compound & symmetry & case & functional & result \\
\hline
MgGaSbS & R3m & - & PET-OMat-S (machine-learned potential) & Voigt–Reuss–Hill shear modulus 21.93 GPa; Young's modulus (Voigt–Reuss–Hill average) 56.83 GPa; elastic stiffness constant C11 88.69 GPa; elastic stiffness constant C12 34.20 GPa; elastic stiffness constant C13 23.80 GPa; elastic stiffness constant C33 78.80 GPa \\
HfVNb2N2 & Amm2 & - & MACE-MPA-0 (machine-learned potential) & lowest zone-centre optic mode frequency (negative when imaginary) -30.65 cm⁻¹ \\
Gd3InO & Pm-3m & - & BEEF-vdW & atomic volume 23 A^3/atom \\
Yb2O2Te & P-3m1 & at 3 GPa & DFT (r2SCAN) & K_0 128 GPa \\
C4H7I2NTe2 & Cc & +3.6% uniaxial strain along [001] & DFT (r2SCAN) & directional harmonic mean hole mass ⟨1/m_h*⟩⁻¹ 2.949 m0; energy difference ΔE with respect to the unstrained lattice 0.678 meV per atom; uniaxial stress (tension positive) 0.323 GPa \\
C9H8BrNTe & P-1 & - & rVV10 & K_0 12 GPa \\
C16H4F6P2Se2 & P-1 & - & r²SCAN+D3(BJ) & atomic volume 13 A^3/atom \\
LaRuAl & C2/m & - & MACE-MPA-0 (machine-learned potential) & K_0 49 GPa \\
wolframite-type MgWO4 & P2/c & -1.5% uniaxial strain along [010], other dimensions held & SCAN & energy difference ΔE with respect to the unstrained lattice 2.248 meV per atom; uniaxial stress (tension positive) -3.983 GPa \\
Ba2CuH6 & I4/mmm & - & SevenNet-0 (machine-learned potential) & Voigt–Reuss–Hill shear modulus 15.13 GPa; Young's modulus (Voigt–Reuss–Hill average) 40.36 GPa; elastic stiffness constant C11 53.23 GPa; elastic stiffness constant C12 33.75 GPa; elastic stiffness constant C13 32.43 GPa; elastic stiffness constant C33 61.18 GPa \\
Fe4Ir & I4/m & - & MS1 & density of electronic states g(E) within roughly 0.2 eV on either side of the Fermi level 0.783 states/eV per atom; spin polarisation in the vicinity of the Fermi level 9.21 %; maximum atom-resolved spin moment 2.543 Bohr magnetons \\
Ba2NiPtRu2Ge4 & P-4m2 & +2.25% biaxial strain in the (001) plane & DFT (r2SCAN) & density of electronic states g(E) within roughly 0.2 eV on either side of the Fermi level 0.412 states/eV per atom; average in-plane normal stress (+ tensile, − compressive) 2.583 GPa \\